Computed values

crystal; case; theory; remark; relaxed As-H bond length, charge 0 [Å]; harmonic ν(As-H) at charge state 0 [cm^-1]; anharmonic ν̃(As–H) stretch, charge state 0 [cm^-1]; harmonic As–²H stretching frequency, charge state 0 [cm^-1]; anharmonic stretch wavenumber of the As-D bond, charge 0 [cm^-1]
an As dangling bond (backed by one As, one Ga and one In) with added H near the interface of Al2O3 on As-terminated In0.5Ga0.5As(001); 0.9 Å into the In0.5Ga0.5As from interface 1, the upper As-terminated (001) face of In0.5Ga0.5As against Al2O3; DFT (r2SCAN); "one site in one model; this method missed its lab check"; 1.516; 2152; 2075; 1532; 1493
As dangling bond (backed by two Ga and one As) with added H near the interface of Al2O3 on As-terminated GaAs(001); 1.2 Å inside GaAs from interface 2, where its bottom As-terminated (001) surface meets Al2O3; DFT (r2SCAN); "one site in one model; this method missed its lab check"; 1.514; 2173; 2108; 1547; 1514